Simulation summary

## a bilayer of α-In2Se3-type In2S3 (fourfold side up) on α-In2Se3-type In2S3 (fourfold side down) in AbBcA AcBbA stacking, under a vertical pressure of 8 GPa, sites lettered from the bottom, anions in capitals
HSE06-D3(BJ) on r2SCAN+rVV10 geometries results
remark: not checked against measurements; a layer's own planes slip at some shifts, so it may keep its form only by symmetry; sensitive to the layer spacing, which this method didn't relax
energy (enthalpy) relative to AbBcA BaCcB stacking: 637.27 meV per unit cell